C24H20BNa [I-42m], (110) surface, ending in H over C, from the bulk band edges
functional: DFT-HSE06
electron affinity (EA): 1.2 eV

low quartz (silicon(IV) oxide), lithium–sulfur defect pair (Li_i–S_O)
functional: DFT-HSE06
remark: S_O–Li_i(+1) is lower with its parts further apart; S_O(+2) may not be converged; the host may rearrange around S_O(+2)
association energy for Fermi energy at the valence band edge (energy released on pairing): -2.10 eV

ZnMgSe2 [#8], selenium antisite on the zinc site, 2a site at (0.75, 0, 0.25)
functional: r²SCAN+rVV10 with HSE06 band edges
remark: further charges may be stable
E(2+/+) - E_VBM: 0.32 eV
E_CBM - E(2+/+): 2.68 eV
E(+/0) - E_VBM: 0.84 eV
donor ionization energy (+/0): 2.15 eV
E(0/2-) - E_VBM: 1.97 eV
E_CBM - E(0/2-): 1.02 eV

Bi2Ge0.5Mn0.5Te4 [#166], random substitutional alloy
functional: r²SCAN+rVV10
atomic volume: 32 Å^3/atom

RhGeTe3 [#148], hydrogen at an interstitial site
functional: r²SCAN+rVV10 with HSE06 band edges
ZPL position for hole capture by a center of charge 0: 0.34 eV
reorganisation energy λ for hole capture by a centre of charge 0: 0.24 eV

AlHg2CuSe4 [#82], copper vacancy, under the most favorable growth conditions for the defect
functional: r²SCAN+rVV10 with HSE06 band edges
formation energy E_f of the defect with charge 0 for a Fermi level at the top of the valence band: 0.64 eV
formation energy E_f of the defect with charge -1 for a Fermi level at the top of the valence band: 0.67 eV

hafnium(IV) sulfide [#166], aluminum atom occupying a hafnium lattice site
functional: r²SCAN+rVV10 with HSE06 band edges
remark: further charges may be stable
zero-phonon transition energy for electron capture by the q = 0 defect: 1.57 eV
reorganisation energy λ for electron capture by a centre of charge 0: 0.70 eV
mean phonon energy ħω for electron capture at q = 0: 27 meV
lower limit on the Huang–Rhys factor for electron capture by a center of charge 0: 26.0
classical ΔEb for nonradiative electron capture at charge 0: 0.27 eV
Eem (radiative e⁻ capture, initial charge 0): 0.87 eV

MgGa2S4 [C2/c], (110) surface, ending in S (out of GaS) over Ga (out of GaS), S (out of GaS), Ga (out of GaS) and S
functional: DFT-r2SCAN
surface energy: 0.3 J m⁻²

Cu3Er2RbS5(001) [#63], top layer a half layer of RbCuS, then S, from the bulk band edges
functional: DFT-r2SCAN
remark: 4f levels left out
electron affinity (EA): 2.2 eV

Bi4Ge3O12 [I-43d], neutral Ge vacancy, Ge-rich
functional: DFT-r2SCAN
E_f: 8.6 eV

BaMg3C4O12 [#155], chlorine atom occupying an oxygen lattice site, site 9e, (x, y, z) = (0.87, 0, 0.5), μ limit with the lowest defect E_form
functional: r²SCAN with HSE06 band edges
formation energy E_f of the defect with charge +1 for a Fermi level at the top of the valence band: -0.17 eV
formation energy E_f of the defect with charge 0 for a Fermi level at the top of the valence band: 3.76 eV
formation energy E_f of the defect with charge -1 for a Fermi level at the top of the valence band: 8.04 eV

TiRuGe [Ima2], (110) surface, ending in half a plane of Ru over Ti
functional: DFT-r2SCAN
surface energy: 2.1 J m⁻²

InPO4·2H2O(010) [#14], top layer H (out of OH2), then a half layer of O, OH (out of OH2) and PO
functional: DFT-r2SCAN
outward relaxation of surface H atoms relative to the slab center: 0.28 angstrom

lead polonide(100) [#225], top layer PbPo, then PbPo, from the bulk band edges
functional: DFT-HSE06
valence band maximum below the vacuum level: 4.8 eV

Cs2In2(Te4O10)(TeO3)2 [P-1], (010) surface, ending in Te over O, from the bulk band edges
functional: DFT-r2SCAN
valence band maximum below the vacuum level: 5.9 eV

HfCu2Se3 [#12], copper vacancy, Wyckoff 4i, x = 0.29, y = 0, z = 0.56, growth conditions giving the defect its lowest formation energy
functional: r²SCAN with HSE06 band edges
formation energy (EF = Eg/2): -0.01 eV

Ga0.5In0.5Se [#194], random substitutional alloy
functional: DFT-HSE06
computed band-gap energy (incl. SOC): 1.45 eV
computed band gap bowing parameter: 0.30 eV

InMg2LiSe4 [#31], manganese atom occupying a magnesium lattice site
functional: DD-RSH-CAM
E(+/0) - E_VBM: 0.03 eV
donor ionization energy (+/0): 3.88 eV

Ruddlesden-Popper ZrBa2O4 [#139], neutral oxygen vacancy, 4e (0, 0, 0.16), O-rich environment
functional: DFT-r2SCAN
unrelaxed defect formation energy: 6.76 eV
change in net magnetic moment: 0.0 Bohr magnetons

Si2N2O [Cmc21], Si vacancy
functional: DFT-r2SCAN
remark: v_Si can rearrange into a lower defect
metastable acceptor ionization energy (0/-): 2.10 eV

BN [F-43m], interstitial Li, in the growth that favours it most
functional: r²SCAN with HSE06 band edges
formation energy E_f of the defect with charge 0 for a Fermi level at the top of the valence band: 7.72 eV

MgCa4Si2N6 [#70], nitrogen vacancy, 16f (0.12, 0.49, 0.12)
functional: r²SCAN with HSE06 band edges
E(3+/2+) - E_VBM: 0.30 eV
E_CBM - E(3+/2+): 3.34 eV
E(2+/+) - E_VBM: 0.67 eV
E_CBM - E(2+/+): 2.98 eV
E(+/0) - E_VBM: 2.66 eV
donor ionization energy (+/0): 0.98 eV

InBiO2(0001) [#194], top layer a half layer of Bi, then O
functional: DFT-r2SCAN
work function: 3.5 eV

AlTaO4 [C2/m], (010) surface, ending in AlTaO4 over AlTaO4
functional: DFT-r2SCAN
surface energy: 1.2 J m⁻²